Calculated properties

rhombohedral Co<sub>5</sub>Cu<sub>3</sub> [R-3m], +0.75% biaxial strain in the (0001) plane
functional: PBEsol
lattice constant a: 4.981 Å
lattice constant c: 12.12 Å
density: 9.282 g/cm³
mean distance to the nearest neighbour: 2.480 Å
shortest distance from Co to its first shell of neighbours: 2.480 Å
longest distance from Co to its first shell of neighbours: 2.490 Å

tetragonal Rh<sub>8</sub>Co [I4/mmm], at 6 GPa
functional: PBEsol
lattice constant a: 7.914 Å
lattice constant c: 3.728 Å
density: 12.55 g/cm³
mean distance to the nearest neighbour: 2.614 Å
shortest distance from Co to its first shell of neighbours: 2.620 Å
longest distance from Co to its first shell of neighbours: 2.622 Å

tetragonal PdNiInBi [P4mm]
functional: r2SCAN
lattice constant a: 3.751 Å
lattice constant c: 5.471 Å
density: 10.54 g/cm³
mean distance to the nearest neighbour: 2.647 Å

monoclinic CaSrO<sub>4</sub> [C2/m], at 12 GPa
functional: HSE06
lattice constant a: 6.345 Å
lattice constant b: 4.719 Å
lattice constant c: 4.718 Å
density: 4.507 g/cm³
mean distance to the nearest neighbour: 1.788 Å
mean distance from the Ca site to its 10 nearest neighbours: 2.463 Å

Ge2AlTaO6 [R3]
functional: rev-vdW-DF2
lattice constant a: 5.004 Å
lattice constant c: 19.69 Å
density: 5.241 g/cm³
mean distance to the nearest neighbour: 1.942 Å

orthorhombic LaNiO<sub>3</sub> [Imma]
functional: r2SCAN
lattice constant a: 5.379 Å
lattice constant b: 7.577 Å
lattice constant c: 5.458 Å
density: 7.334 g/cm³
mean distance to the nearest neighbour: 2.026 Å
shortest distance from Ni to its first shell of neighbours: 1.917 Å
lab value: LaNiO3 (perovskite, R-3c): density = 7.212 g/cm³ (from unit-cell volume)

Cu4In2Al2S6TeSe [P1], at 1 GPa
functional: HSE06
lattice constant a: 6.732 Å
lattice constant b: 6.794 Å
lattice constant c: 7.836 Å
density: 4.590 g/cm³
mean distance to the nearest neighbour: 2.334 Å
shortest distance from S to its first shell of neighbours: 2.261 Å

monoclinic CO<sub>2</sub> [C2/c], at 6 GPa
functional: r²SCAN+D3(BJ)
lattice constant a: 5.537 Å
lattice constant b: 5.605 Å
density: 2.165 g/cm³
mean distance to the nearest neighbour: 1.157 Å
shortest distance from C to its first shell of neighbours: 1.157 Å
longest distance from C to its first shell of neighbours: 1.157 Å
lab value: CO2 (solid, Pa-3) at ambient pressure: density = 1.627 g/cm³ (143 K)

rhombohedral Zr<sub>2</sub>VAl<sub>3</sub> [R-3m], spins ferromagnetic
functional: PBEsol
lattice constant a: 5.279 Å
lattice constant c: 12.87 Å
density: 5.042 g/cm³
mean distance to the nearest neighbour: 2.768 Å

NbSn2S3Se3 [R3], at 4 GPa
functional: r²SCAN+rVV10
lattice constant a: 6.419 Å
lattice constant c: 16.80 Å
density: 5.514 g/cm³
mean distance to the nearest neighbour: 2.517 Å
shortest distance from Nb to its first shell of neighbours: 2.364 Å
longest distance from Nb to its first shell of neighbours: 2.364 Å

Hf4CN3 [C2/c]
functional: r2SCAN
lattice constant a: 11.14 Å
lattice constant b: 6.427 Å
lattice constant c: 5.560 Å
density: 13.59 g/cm³
mean distance to the nearest neighbour: 2.253 Å
β of the conventional cell: 109.4 °

triclinic SrLa<sub>2</sub>Al<sub>2</sub>Ge<sub>4</sub> [P1], Cm order
functional: r2SCAN
lattice constant a: 4.275 Å
lattice constant b: 6.328 Å
lattice constant c: 8.904 Å
density: 5.571 g/cm³
mean distance to the nearest neighbour: 2.730 Å